When a triclinic Ti$_{13}$Ni$_2$(010) slab in P$\bar{1}$ (film thickness 12.8 Å) is calculated with vdW-DF2 (remark: doubtful: it includes the strain energy of another functional's geometry), the surface energy is 1.75 J/m2.

We ran r2SCAN+D3(BJ) on a monoclinic Sc$_4$CN(010) slab in C2/m (film thickness 6.5 Å) and found that its surface energy is 2.19 J/m2.

We ran DFT (PBEsol) on Nb$_\text{Zr}$ (13-fold site) in tetragonal Zr$_3$Ge in I$\bar{4}$ (x_Nb = 8.33%) and found that its density of states within about 0.4 eV of the Fermi level is 0.938 states/eV per atom.

When a tetragonal Nb$_4$Mo$_3$Cr(110) slab in P4/mmm (film thickness 4.5 Å) is calculated with r2SCAN meta-GGA (remark: doubtful: it includes the strain energy of another functional's geometry), the surface energy is 2.60 J/m2.

When chalcopyrite ZnGeAs$_2$ is calculated with DFT (PBEsol), the calculated gap between filled and empty levels is 0.166 eV.

When a hexagonal MgScCu$_2$(10$\bar{1}$0) slab in P6$_3$/mmc (film thickness 3.8 Å) is calculated with r2SCAN meta-GGA, the calculated band gap is 0.00 eV.

We ran r2SCAN+rVV10 on an orthorhombic LaNiGe$_2$(001) slab in Pnma (film thickness 15.7 Å) and found that its surface energy is 1.44 J/m2.

When a tetragonal YNi$_2$Al$_2$(100) slab in I4/mmm (film thickness 6.0 Å) is calculated with DFT (PBEsol), the surface energy is 1.70 J/m2.

When Ti2TaNbC4 in P4mm is calculated with r2SCAN+SOC, the density of states within about 0.4 eV of the Fermi level is 0.264 states/eV per atom.

We ran HSE06 hybrid DFT on trigonal HgZn$_2$S$_2$Te in P3m1 (remark: doubtful: the k-mesh, or the interpolation on it, may be too coarse) and found that its calculated widest gap near the Fermi level is 0.283 eV and its calculated gap between filled and empty levels is 0.283 eV.

When V$_\text{B}$[0] (6-fold site) in hexagonal IrB$_3$ in P6$_3$/mmc (32-atom host supercell, Ir-rich regime) is calculated with r2SCAN meta-GGA, the defect formation energy is 0.57 eV.

When orthorhombic WMoIrAg in Pmma is calculated with r2SCAN meta-GGA, the energy of formation is 0.18 eV/atom.

When a slab cut parallel to the (101) plane of Ti$_3$TaMn$_2$ (around 11 Å in thickness, indices relative to the ordered structure's axes, outermost Mn exchanged for Re) is calculated with DFT-LDA, the calculated band gap is 0.00 eV.

When Mg$_\text{Ca}$[0] in orthorhombic CaMg$_2$Rh in Pnma (32-atom cell, μ$_i$ = μ$_i$(pure element)) is calculated with r2SCAN meta-GGA, the defect formation energy is 0.45 eV.

We ran DFT (PBEsol) on a cubic Ta$_3$Zn$_2$N(001) slab in P4$_1$32 (film thickness 3.5 Å) (remark: doubtful: the k-mesh, or the interpolation on it, may be too coarse) and found that its work function is 4.09 eV.

When an orthorhombic ordered Cd$_{0.8}$Zn$_{0.2}$S(010) slab in Imm2 (film thickness 10.2 Å) is calculated with Stillinger-Weber (force field), the surface energy is 0.94 J/m2.

We ran HSE06+D3(BJ) on a 2D sheet of monoclinic ordered GaSe$_{0.5}$S$_{0.5}$ in P2/m (1-layer) (remark: doubtful) and found that its hole mass (harmonic mean over directions) is 3.092 m_e.

When WC-type NbN in P-6m2 is calculated with TPSS, the density of states within about 0.4 eV of the Fermi level is 0.147 states/eV per atom.

When PtN2 in Pa-3 is calculated with r2SCAN0, the calculated band gap is 3.30 eV.

We ran BLYP on tetragonal Hf$_2$RuRh in P4/mmm and found that its density of states within about 0.2 eV of the Fermi level is 0.763 states/eV per atom, its mean Fermi velocity is 3.870 10⁵ m/s, its shear modulus (Hill average) is 48.31 GPa, its Young's modulus (Hill average) is 132.8 GPa, its elastic constant C11 is 245.4 GPa and its elastic constant C12 is 132.7 GPa.

When MgAlInTe4 in Ama2 is calculated with PET-OMAD-S (machine-learned potential), the shear modulus (Hill average) is 13.57 GPa, the Young's modulus (Hill average) is 35.15 GPa, the highest zone-centre vibration of the computed cell is 318.4 cm⁻¹, the energy of mixing from MgAl2Te4 and MgIn2Te4 in the Ama2 structure is 2.911 meV/atom, the Poisson's ratio (Hill average) is 0.295 and the longitudinal speed of sound in a polycrystal is 3.092 km/s.

We ran MS-B86bl on Ni substituting for Cu in CuAu-ordered CuAlSe2 in P-4m2 (1 in 8) (remark: doubtful: it includes the strain energy of another functional's geometry) and found that its substitution energy is 0.49 eV.

When V$_\text{S}$[0] in tetragonal ordered PtS$_{0.5}$Se$_{0.5}$ in P$\bar{4}$m2 (32-atom cell, μ$_i$ = μ$_i$(pure element)) is calculated with HSE06 hybrid DFT (remark: doubtful: it includes the strain energy of another functional's geometry), the defect formation energy is 4.08 eV.

When a monoclinic Ta$_5$WC$_6$(100) slab in C2/m (film thickness 14.1 Å) is calculated with r2SCAN meta-GGA, the mean distance to the nearest neighbour is 2.162 Å, the distance between the film's outermost nuclei is 12.72 Å and the shortest distance between two atoms is 2.085 Å.